Calculated properties

| Formula | System | Theory | Remark | Energy relative to the start at s = 0.39 Å [meV per 5-atom cell] | Energy relative to the start at s = 0.9 Å [meV per 5-atom cell] | Energy relative to the start at s = 1.31 Å [meV per 5-atom cell] | Energy relative to the start at s = 1.72 Å [meV per 5-atom cell] | Energy relative to the start at s = 2.18 Å [meV per 5-atom cell] | Energy relative to the start at s = 2.59 Å [meV per 5-atom cell] |
|---|---|---|---|---|---|---|---|---|---|
| ML α-In2Se3 | at -4% biaxial strain, uniform polarization reversal at fixed lattice, starting with the fourfold metal below and sixfold above, s is the path length over all atoms | r2SCAN+rVV10 | not checked against measurements | 4.2 | 10.7 | 1.7 | -30.3 | -78.8 | -90.9 |